Crystal; Symmetry; Case; Theory; Remark; Defect formation enthalpy ΔHf [eV]
LaPd₂Ge₂; I4/mmm; neutral V_Pd, 25-atom supercell, elemental reference states; r2SCAN+D3(BJ); doubtful: it includes the strain energy of another functional's geometry; 1.60
SrHfNi₂Sb₂; R3m; neutral Sb_Hf, 24-atom supercell, elemental reference states; PBE; doubtful: it includes the strain energy of another functional's geometry; 2.81
AuCu2Sn3; P-1; neutral Cu vacancy (site 1 of 3), 24-atom cell, from the pure elements; PBEsol; -; 0.22
TiPdGe; P31m; neutral V_Ti, 27-atom supercell, elemental reference states; PET-OMat-S (machine-learned potential); -; 2.03
ScBAs₂; Cm; neutral V_Sc (12-fold site), 36-atom supercell, elemental reference states; PBE; -; 3.37
HfSiO₄; F4̄3m; neutral V_O, 24-atom supercell, elemental reference states; SevenNet-l3i5+D3(BJ) (machine-learned potential); -; 5.91
BAl₃P₂As₂; P3m1; neutral Al_As (next to 1 Al and 3 B), 32-atom supercell, elemental reference states; PBEsol+D3(BJ); -; 1.99
Cu₂InScO₄; P3̄m1; neutral V_O (site 2 of 2), 32-atom supercell, elemental reference states; PBEsol; -; 3.96